Within LDA (VWN), SnZrS2 in R-3m (at 2 GPa) is found to have a density of states N(E) averaged over approximately E<sub>F</sub> ± 0.2 eV of 0.556 states/eV per atom and a mean carrier speed at the Fermi energy of 5.468 10⁵ m/s.
Within DFT-PBEsol, beta-NiMn (at p = 10 GPa) is found to have a density of states N(E) averaged over approximately E<sub>F</sub> ± 0.2 eV of 0.780 states/eV per atom, a mean carrier speed at the Fermi energy of 3.513 10⁵ m/s, a degree of spin polarisation around E<sub>F</sub> of -61.07 % and a maximum atom-resolved spin moment of 3.257 Bohr magnetons.